Calculated properties

With r2SCAN+rVV10, we obtain for WCl5 on the unhydroxylated, clean rutile SnO2(110) slab (0.78 intact molecules per nm²) (remark: the gap nearly closes, so it's sensitive to the cell and method; at best metastable, as a reacted form is lower in r2SCAN+rVV10) a shortest adsorbate–surface Cl–Sn distance of 2.56 angstrom, a shortest adsorbate–surface W–O distance of 1.88 angstrom and a largest change in W-Cl bond length on adsorption of 0.330 angstrom.